low-density non-crystalline SiO2, one CO2 molecule, most stable site in a single supercell, center 2.93 Å from the nearest unperturbed host atom, shortest guest–host distance d(C–O) = 2.94 Å, static
functional: r2SCAN+rVV10
remark: the glass is a bond-switching model
harmonic wavenumber of the guest with the glass held still (7th highest mode): 60 cm-1
harmonic wavenumber of the guest with the glass held still (8th highest mode): 50 cm-1
harmonic wavenumber of the guest with the glass held still (9th highest mode): 40 cm-1

PSG with a 1:8 P:Si atomic ratio (modeled as Si32P4O74), one HCl molecule, most stable site in a single supercell, center 2.96 Å from the nearest unperturbed host atom, shortest guest–host distance d(H–O) = 1.76 Å, static
functional: r2SCAN+rVV10
remark: the glass is a bond-switching model; for the intact gas, which may also react with the glass
harmonic wavenumber of the guest with the glass held still (highest mode): 2360 cm-1
harmonic wavenumber of the guest with the glass held still (2nd highest mode): 670 cm-1
harmonic wavenumber of the guest with the glass held still (3rd highest mode): 590 cm-1
harmonic wavenumber of the guest with the glass held still (4th highest mode): 120 cm-1
harmonic wavenumber of the guest with the glass held still (5th highest mode): 100 cm-1
harmonic wavenumber of the guest with the glass held still (6th highest mode): 80 cm-1

hydrogen-containing amorphous carbon (36 at.% H, cell formula C96H54), one H2O molecule, static, min.-energy site, 1 cell, d(center–nearest atom) = 2.35 Å in pristine glass, min. contact d(H···H) = 1.95 Å
functional: r2SCAN+rVV10
remark: the glass is a bond-switching model; for the intact gas, which may also react with the glass
harmonic wavenumber of the guest with the glass held still (7th highest mode): 150 cm-1

amorphous SiBCN with 8 at.% H (Si28B24N54C8H10 model), one CO molecule, at one cell's bottleneck, in a ring of 3 Si, 4 B, 1 C and 6 N atoms, centred 1.56 Å from the nearest atom of the undisturbed glass, closest contact O to H 1.86 Å, at the transition state
functional: r2SCAN+rVV10
remark: the glass is a bond-switching model; for the intact gas, which may also react with the glass
harmonic wavenumber of the guest with the glass held still (highest mode): 2090 cm-1
harmonic wavenumber of the guest with the glass held still (2nd highest mode): 400 cm-1
harmonic wavenumber of the guest with the glass held still (3rd highest mode): 310 cm-1
harmonic wavenumber of the guest with the glass held still (4th highest mode): 240 cm-1
harmonic wavenumber of the guest with the glass held still (5th highest mode): 200 cm-1

a-Si:H with 10 at.% H (H12Si108 model), one triplet O2 molecule, TS geometry at one supercell's bottleneck, centred 1.32 Å from the nearest atom of the empty host, with a closest O–H contact of 2.11 Å
functional: r2SCAN+rVV10
remark: a learned potential made the glass; the search can miss sites where the gas takes an electron or reacts; for the intact gas, which may also react with the glass; the gas reacts beyond the saddle; another electronic state may be lower
harmonic wavenumber of the guest with the glass held still (highest mode): 1320 cm-1
harmonic wavenumber of the guest with the glass held still (2nd highest mode): 240 cm-1
harmonic wavenumber of the guest with the glass held still (3rd highest mode): 230 cm-1
harmonic wavenumber of the guest with the glass held still (4th highest mode): 160 cm-1
harmonic wavenumber of the guest with the glass held still (5th highest mode): 140 cm-1

a-Al2SiO5, one H2 molecule, saddle point at the diffusion bottleneck in one simulation cell, ring of 2 Al + 3 Si + 5 O, center 1.64 Å from the nearest unperturbed host atom, closest contact d(H–O) = 2.00 Å
functional: r2SCAN+rVV10
remark: a learned potential made the glass
harmonic wavenumber of the guest with the glass held still (highest mode): 4490 cm-1
harmonic wavenumber of the guest with the glass held still (2nd highest mode): 1040 cm-1
harmonic wavenumber of the guest with the glass held still (3rd highest mode): 780 cm-1
harmonic wavenumber of the guest with the glass held still (4th highest mode): 470 cm-1
harmonic wavenumber of the guest with the glass held still (5th highest mode): 350 cm-1

a-SiCN:H (21 at.% H, Si46N32C26H28), one HCl molecule, static, min.-energy site, 1 cell, d(center–nearest atom) = 2.33 Å in pristine glass, min. contact d(H···H) = 1.31 Å
functional: r2SCAN+rVV10
remark: the glass is a bond-switching model; for the intact gas, which may also react with the glass
harmonic wavenumber of the guest with the glass held still (highest mode): 2250 cm-1
harmonic wavenumber of the guest with the glass held still (2nd highest mode): 530 cm-1
harmonic wavenumber of the guest with the glass held still (3rd highest mode): 480 cm-1
harmonic wavenumber of the guest with the glass held still (4th highest mode): 170 cm-1
harmonic wavenumber of the guest with the glass held still (5th highest mode): 130 cm-1
harmonic wavenumber of the guest with the glass held still (6th highest mode): 60 cm-1

amorphous SiOCN with 11 at.% H (Si40O40N18C10H14 model), one NH3 molecule, one cell's permeation bottleneck, transition state, inside a 10 Si/3 N/7 O ring, center 2.12 Å from the nearest original glass atom position, tightest contact 1.96 Å from H to H
functional: r2SCAN+rVV10
remark: the glass is a bond-switching model
harmonic wavenumber of the guest with the glass held still (7th highest mode): 520 cm-1
harmonic wavenumber of the guest with the glass held still (8th highest mode): 370 cm-1
harmonic wavenumber of the guest with the glass held still (9th highest mode): 290 cm-1
harmonic wavenumber of the guest with the glass held still (10th highest mode): 210 cm-1
harmonic wavenumber of the guest with the glass held still (11th highest mode): 200 cm-1